| Formula | Case | Functional | Remark | Result |
|---|---|---|---|---|
| CO/TiN(100), clean surface | adsorbed without dissociation, 0.86/nm² | vdW-DF2 | the same calculation in r2SCAN+rVV10 missed its lab check | E_ads (negative for stable adsorption) -0.75 eV |
| bis(N,N'-diisopropylacetamidinato)nickel adsorbed on bare Cu(111) | adsorbed without dissociation, 0.67/nm² | r2SCAN+rVV10 | this method missed its lab check | E_ads (negative for stable adsorption) -2.23 eV |
| Ni(iPr-amd)2 adsorbed on Ni/Si-terminated NiSi(111) precovered with 2.6 Si per nm² | 1.54 nm² cell, iPr-amd: N,N'-diisopropylacetamidinate | RPBE//rev-vdW-DF2 | the same calculation in rev-vdW-DF2 missed its lab check on clean surfaces; the surface itself rearranges; the layer rearranges into a higher form than its reference, and a lower one may exist | adsorption energy (negative values indicate binding) -0.26 eV |
| phenol adsorbed on bare C54-TiSi2(001) | adsorbed without dissociation, 0.64/nm² | optB88-vdW | not checked against measurements; the thin slab distorts; the surface is metastable, as it has a lower form | E_ads (negative for stable adsorption) -1.32 eV |
| SiMe2(NMe2)2 adsorbed on amorphous SiO2 with 4.1 Si-CH3 per nm² | coverage 0.69 per nm², intact | rev-vdW-DF2//r2SCAN+rVV10 | not checked against measurements; one small patch, and a learned potential made the glass | E_ads (negative for stable adsorption) -0.59 eV |
| Ru(acac)2(CO)2 adsorbed on Ru(0001) precovered with 13.2 Al per nm² | 1.59 nm² cell, acac: acetylacetonate | optB88-vdW//rev-vdW-DF2 | the same calculation in rev-vdW-DF2 missed its lab check on clean surfaces; the surface itself rearranges; the search may have missed a lower arrangement of the layer | adsorption energy (negative values indicate binding) -2.73 eV; change in adsorption energy relative to the clean surface (positive = weaker binding) 0.03 eV |
| GaMe adsorbed on hydroxylated α-Al2O3(0001), with 15.3 bridging OH per nm² | adsorbed without dissociation, 0.73/nm² | ωB97M-V//r2SCAN+rVV10 | not checked against measurements | E_ads (negative for stable adsorption) -0.80 eV |
| atomic O adsorbed on fluorinated monoclinic HfO2(001), with 7.6 bridging F per nm² | surface concentration 0.95E14 cm-2 | HSE06-D3//r2SCAN+rVV10 | not checked against measurements; one of several forms of this termination; the surface is metastable, as it has a lower form | E_ads (negative for stable adsorption) -1.75 eV; binding energy relative to ½ O2 (negative = more stable than ½ O2) 0.96 eV |
| atomic Cl adsorbed on Si-terminated NbSi2(10-12) precovered with 5.2 I per nm² | 1.53 nm² cell | rev-vdW-DF2 | this method missed its lab check on clean surfaces | adsorption energy (negative values indicate binding) -3.57 eV; change in adsorption energy relative to the clean surface (positive = weaker binding) 0.16 eV |
| CF2 on GaN(0001) with 75% of top Ga sites capped by OH and 25% by H2O | adsorbed without dissociation, 0.95/nm² | ωB97M-V//r2SCAN+rVV10 | not checked against measurements; the slab has an unscreened polarization field; the surface is metastable, as it has a lower form; at best metastable, as a reacted form is lower in r2SCAN+rVV10 | E_ads (negative for stable adsorption) -0.47 eV |
| SiMe4 adsorbed on Si(100)-(2×1), with one F on each dimer atom | adsorbed without dissociation, 0.85/nm² | rev-vdW-DF2//r2SCAN+rVV10 | not checked against measurements | E_ads (negative for stable adsorption) -0.25 eV |
| AsH3/β-Si3N4(0001) with 6.0 NH2 and 6.0 NH per nm² | adsorbed without dissociation, 0.67/nm² | r2SCAN+rVV10 | not checked against measurements | E_ads (negative for stable adsorption) -0.25 eV |
| PF3 adsorbed on Al-terminated RuAl(100) | - | RPBE//rev-vdW-DF2 | the same calculation in rev-vdW-DF2 missed its lab check; an adsorbate has partly split; some starts fell apart, so it may be short-lived | adsorption energy (negative values indicate binding) -1.28 eV; formation energy relative to HF(g), PH3(g) and H2(g) -2.29 eV |
| MoO2Cl on O-precovered Mo(110) (8.0 O/nm²) | surface cell area 1.12 nm² | RPBE//rev-vdW-DF2 | the same calculation in rev-vdW-DF2 missed its lab check on clean surfaces; the layer rearranges into a higher form than its reference, and a lower one may exist | adsorption energy (negative values indicate binding) -2.55 eV |
| atomic Cl adsorbed on Rh(111) precovered with 4.0 Cl per nm² | 1.01 nm² cell | r2SCAN+rVV10//rev-vdW-DF2 | the same calculation in rev-vdW-DF2 missed its lab check on clean surfaces; the slab's lower magnetic state isn't used | adsorption energy (negative values indicate binding) -3.41 eV; change in adsorption energy relative to the clean surface (positive = weaker binding) 0.40 eV |
| MoF4 adsorbed on the Si-terminated (10-11) surface of hexagonal MoSi2 | - | rev-vdW-DF2 | this method missed its lab check; the surface itself rearranges | adsorption energy (negative values indicate binding) -2.69 eV; E_form (ref. Mo(s), HF(g), H2(g)) -2.32 eV |
| CoCl2 adsorbed on Co/Si-terminated CoSi(100) | - | optB88-vdW//rev-vdW-DF2 | the same calculation in rev-vdW-DF2 missed its lab check | adsorption energy (negative values indicate binding) -3.85 eV; E_form (ref. Co(s), HCl(g), H2(g)) -2.57 eV |
| Ir(EtCp)(cod) adsorbed on Ir(111) precovered with 0.6 (EtCp) per nm² | 1.61 nm² cell, cod: 1,5-cyclooctadiene | rev-vdW-DF2 | this method missed its lab check on clean surfaces | adsorption energy (negative values indicate binding) -1.25 eV |
| SiMe3Cl adsorbed on hydroxylated hexagonal La2O3(0001), with 10.0 OH per nm² | adsorbed without dissociation, 0.83/nm² | r2SCAN+rVV10 | not checked against measurements; one of several forms of this termination; the surface is metastable, as it has a lower form; at best metastable, as a reacted form is lower in r2SCAN+rVV10 | E_ads (negative for stable adsorption) -0.60 eV |
| C2H4 adsorbate on 4H-SiC(0001) with a complete Si–OH termination layer | adsorbed without dissociation, 1.02/nm² | HSE06-D3//r2SCAN+rVV10 | not checked against measurements; an idealized termination | E_ads (negative for stable adsorption) -0.22 eV |
| Zr(NMe2)4 adsorbed on Si0.5Ge0.5(100)-(2×1), with one H on each dimer atom | adsorbed without dissociation, 0.82/nm² | r2SCAN+rVV10 | not checked against measurements; one random arrangement of the alloy | E_ads (negative for stable adsorption) -0.69 eV |
| atomic F adsorbed on bare anatase TiO2(101) | surface concentration 0.86E14 cm-2 | HSE06-D3//r2SCAN+rVV10 | not checked against measurements | E_ads (negative for stable adsorption) -1.54 eV; binding energy relative to ½ F2 (negative = more stable than ½ F2) -0.76 eV |
| F(ads) on CoAl(110), Al/Co-terminated | - | r2SCAN+rVV10//rev-vdW-DF2 | the same calculation in rev-vdW-DF2 missed its lab check; the slab's lower magnetic state isn't used | adsorption energy (negative values indicate binding) -4.68 eV; formation energy relative to HF(g) and H2(g) -1.01 eV |
| AlCl3/AlN(10-10), clean surface | adsorbed without dissociation, 1.08/nm² | HSE06-D3//r2SCAN+rVV10 | not checked against measurements; counts from the monomer, though the vapour can be largely dimers; at best metastable, as a reacted form is lower in r2SCAN+rVV10 | E_ads (negative for stable adsorption) -4.66 eV |
| CO on θ-TaN(0001) with a full NH layer in place of the next N layer | adsorbed without dissociation, 1.12/nm² | vdW-DF2 | not checked against measurements; an idealized termination; a bond of the surface opens | E_ads (negative for stable adsorption) -0.17 eV |
| TaF5 adsorbate on a hydroxylated monoclinic ZrO2(-111) surface with a bridging OH coverage of 4.5 per nm² | adsorbed without dissociation, 0.75/nm² | r2SCAN+rVV10 | not checked against measurements; counts from the monomer, though the vapour can be largely dimers; a bond of the surface opens | E_ads (negative for stable adsorption) -3.76 eV |
| hydrogen adatom on a free-standing MoSe2 monolayer | surface concentration 0.66E14 cm-2 | ωB97M-V//r2SCAN+rVV10 | not checked against measurements | E_ads (negative for stable adsorption) -1.20 eV; binding energy relative to ½ H2 (negative = more stable than ½ H2) 1.15 eV |
| CH2NH adsorbed on Al-terminated γ-TiAl(110) | - | optB88-vdW//rev-vdW-DF2 | the same calculation in rev-vdW-DF2 missed its lab check | adsorption energy (negative values indicate binding) -1.60 eV; formation energy relative to CH4(g), NH3(g) and H2(g) 0.74 eV |
| NMe3 adsorbed on bare Ge(100), with buckled dimers (p(2×2)) | adsorbed without dissociation, 0.78/nm² | r2SCAN+rVV10 | this method missed its lab check | E_ads (negative for stable adsorption) -1.56 eV |
| SiH3CH3 on Si-terminated Mo3Si(110) | - | rev-vdW-DF2 | this method missed its lab check | adsorption energy (negative values indicate binding) -1.43 eV; formation energy relative to CH4(g), SiH4(g) and H2(g) -1.18 eV |